First-principles data

Co2AlSi2 (P-3m1), (10-10) surface, 6.7 Å film by HSE (remark: doubtful: it includes the strain energy of another functional's geometry) → surface energy 2.49 J/m²
In2S3 (R-3c), (11-20) surface, 6.6 Å film by r²SCAN → surface energy 0.51 J/m²
Pd₆Sb₂P(10-10) (P-62m), 18.0 Å film by optB88-vdW (remark: doubtful: it includes the strain energy of another functional's geometry) → surface energy 0.73 J/m²
LaAg₂Zn(11-20) (R-3m), 4.6 Å film by optPBE-vdW (remark: doubtful: it includes the strain energy of another functional's geometry) → surface energy 0.86 J/m²
Ba₄CaAg(110) (P4/mmm), 5.8 Å film by GGA-PBEsol → surface energy 0.38 J/m²
Sc₄AsTe₄(010) (C2/m), 4.0 Å film by PET-OMat-S (machine-learned potential) → surface energy 0.56 J/m²
Ti₂RuNi₂Al₅(110) (P4/mmm), 6.2 Å film by GGA-PBEsol → surface energy 1.96 J/m²
TiRhAs (F-43m), (110) surface, 10.3 Å film by SevenNet-0 (machine-learned potential) → surface energy 1.07 J/m²